Q: What does TM give for the tetragonal PdRhLaP2 (100) surface (space group No. 129) (d_slab = 4.2 Å)?
A: The electronic density of states near the Fermi level (within about 0.2 eV) is 0.858 states/eV per atom.

In the lab, undoped MgTi2O5 (Cmcm) shows a band gap of 3.6 eV (298 K).
Task: estimate the PBEsol result for an iron-for-magnesium substitution in karrooite (magnesium dititanate) (space group No. 63) (1 of 6 replaced).
Answer: calculated largest gap near EF 1.246 eV and calculated occupied-unoccupied gap 0.216 eV